Q: What does evGW0 from PBE give for orthorhombic iron diselenide?
A: The E_g^dir (evGW₀) is 0.82 eV.

Q: What does DFT (r2SCAN) give for C₂CaCuO₆ (P1̄)?
A: The volume is 10.8 A^3/atom.